elemental silicon (Si) (No. 217), under uniaxial strain of +3.6% in the [001] direction
functional: GGA-PBE
density: 2.042 g/cm^3
mean distance to the closest neighbouring atom: 2.370 Å
minimum distance from Si to its nearest neighbors: 2.358 Å
maximum first-shell Si–neighbour separation r_max: 2.435 Å
mean transverse strain ε_trans: -0.805 %
measured: unstrained Si (diamond, Fd-3m): density = 2.329 g/cm³ (300 K)